{"compound": "orthorhombic MnCoSi", "space_group": "Pnma", "method": "DFT-r2SCAN", "remark": "doubtful: the average over energy may be far from the value at the Fermi level itself, and can even change the other way", "mean density of states in a window of roughly ±0.4 eV centred on EF [states/eV per atom]": 0.321}
{"compound": "karrooite (magnesium dititanate)", "system": "vanadium replacing magnesium, on 1 of 6 sublattice sites", "method": "DFT-PBEsol", "energy of substitution [eV]": 1.89}
{"compound": "2H-molybdenum ditelluride", "system": "lithium replacing molybdenum, on 1 of 8 sublattice sites", "method": "PBEsol+DMFT", "long-time d-shell moment in the paramagnet (maximum over sites) [μ_B]": 0.567, "largest unscreened (instantaneous) d-shell local moment [μ_B]": 1.857}
{"compound": "ZrP2O6F2", "space_group": "P-3m1", "system": "freestanding sheet, 2 layers thick", "method": "HSE06+D3", "mean nearest-neighbor separation [Å]": 1.561, "vertical height h between the lowest and highest atoms [Å]": 12.42, "average spacing between neighboring layers [Å]": 6.149}
{"compound": "ZrNbB2", "space_group": "Amm2", "method": "DFT-r2SCAN", "mean density of states in a window of roughly ±0.4 eV centred on EF [states/eV per atom]": 0.377}
{"compound": "Ti2Al3", "space_group": "P4/m", "system": "(110) surface, 17.7 Å film", "method": "DFT-r2SCAN", "mean density of states in a window of roughly ±0.2 eV centred on EF [states/eV per atom]": 0.723}
{"compound": "NpOS", "space_group": "P4/nmm", "method": "PBEsol+SOC", "remark": "doubtful", "calculated energy band gap [eV]": 0.00}
{"compound": "KLiMgO2", "space_group": "C2/m", "method": "MACE-MPA-0+D3(BJ) (machine-learned potential)", "bulk modulus K [GPa]": 56}